DFT results

At the r2SCAN level, PdSeF6 in R-3 shows a splitting between the top valence band and the next same-spin band of 0.41 eV.